First-principles data

intermediate that forms as HF cleaves the Ga–N bond of an aqueous GaF2(H2O)-NHGa(OH)2(H2O) cluster representing GaN, 3 further explicit waters, etchant at 1 mol/L, a path on which the metal first binds the new group; at this point: with the bond whole and a new group other than water on the metal by B3LYP-D4/C-PCM → length of the Ga–N bond to the leaving group 1.971 Å